{"compound": "Ag2Ni3Sn2", "space_group": "Cm", "system": "(010) surface, 6.0 Å film", "method": "DFT-r2SCAN", "near-Fermi-level density of states (DOS, window half-width ≈ 0.2 eV) [states/eV per atom]": 0.673}
{"compound": "RuRhAl2", "space_group": "P4/mmm", "method": "DFT (LDA)", "near-Fermi-level density of states (DOS, window half-width ≈ 0.2 eV) [states/eV per atom]": 0.408, "avg. Fermi velocity vF [10⁵ m/s]": 5.489}
{"compound": "LiSn", "space_group": "P2/m", "method": "DFT-PBE", "near-Fermi-level density of states (DOS, window half-width ≈ 0.2 eV) [states/eV per atom]": 0.288}
{"compound": "GeSi3C3Sn", "space_group": "R3m", "system": "(11-20) facet, t_film = 5.0 Å", "method": "DFT-PBEsol", "near-Fermi-level density of states (DOS, window half-width ≈ 0.2 eV) [states/eV per atom]": 0.285}
{"compound": "Zintl phase sodium thallide", "method": "DFT-PBEsol", "near-Fermi-level density of states (DOS, window half-width ≈ 0.2 eV) [states/eV per atom]": 0.335, "avg. Fermi velocity vF [10⁵ m/s]": 7.015}
{"compound": "Co2AsI", "space_group": "P-6m2", "system": "(11-20) surface, 5.4 Å film", "method": "BLYP", "near-Fermi-level density of states (DOS, window half-width ≈ 0.2 eV) [states/eV per atom]": 0.811}
{"compound": "ordered TiSe0.5S0.5", "space_group": "P-6m2", "method": "PW91", "near-Fermi-level density of states (DOS, window half-width ≈ 0.2 eV) [states/eV per atom]": 0.543, "avg. Fermi velocity vF [10⁵ m/s]": 2.492}
{"compound": "MgSiTe3", "space_group": "R3m", "system": "sheet, 2 layers", "method": "DFT-r2SCAN", "near-Fermi-level density of states (DOS, window half-width ≈ 0.2 eV) [states/eV per atom]": 0.418}